With r²SCAN, we obtain for a neutral La vacancy (next to 3 Pt and 4 Zn) in La4Pt3Zn in Pmm2 (32-atom cell) a mean outward shift of the defect site's first shell of neighbours of -0.040 Å and a largest shift of a host atom of 0.379 Å.
Calculations on a neutral In antisite on the Al site (In_Al) (site 4 of 9) in triclinic InAl₉Sb₁₀ in P1 (40-atom supercell) with r²SCAN yield a mean outward shift of the defect site's first shell of neighbours of 0.110 Å and a largest shift of a host atom of 0.138 Å.
With r²SCAN, we obtain for a neutral Ga vacancy (V_Ga) (7-fold site) in monoclinic Sr₃Ag₂Ga₇ in C2/m (36-atom supercell) a mean outward shift of the defect site's first shell of neighbours of 0.007 Å and a largest shift of a host atom of 0.134 Å.
With r2SCAN+D3(BJ), we obtain for a neutral Cd antisite on the Sn site (Cd_Sn) (site 3 of 3) in monoclinic Cd₂Sn₃ZnO₆ in Cm (24-atom supercell) a mean outward shift of the defect site's first shell of neighbours of 0.240 Å and a largest shift of a host atom of 0.631 Å.
Calculations on a neutral In vacancy (V_In) in hexagonal Zr₅In₃ in P6₃/mcm (32-atom supercell) with r²SCAN yield a mean outward shift of the defect site's first shell of neighbours of -0.041 Å and a largest shift of a host atom of 0.169 Å.
With r²SCAN, we obtain for a neutral As vacancy (next to 3 Ni) in Ba2NiAuAs2 in P-6m2 (24-atom cell) a mean outward shift of the defect site's first shell of neighbours of 0.637 Å and a largest shift of a host atom of 0.637 Å.
Calculations on a neutral vanadium vacancy (Vac_V) in orthorhombic vanadium monoboride in Pnma (32-atom supercell) with r²SCAN yield a mean outward shift of the defect site's first shell of neighbours of -0.020 Å and a largest shift of a host atom of 0.068 Å.
Calculations on a neutral Rb vacancy (V_Rb) in trigonal RbK₂I₃ in P3̄m1 (24-atom supercell) with r²SCAN yield a mean outward shift of the defect site's first shell of neighbours of 0.064 Å and a largest shift of a host atom of 0.065 Å.